Calculated properties

Formula; Space group; observed; Theory; evGW0 direct band gap [eV]
ZnBe3O4; No. 121; -; evGW0 from r²SCAN; 7.92
chalcopyrite silver indium telluride; -; smallest direct gap = 1.12 eV (300 K, absorption); evGW0 from r²SCAN; 1.05
Sc3AlO6; R-3; -; evGW0 from r²SCAN; 7.78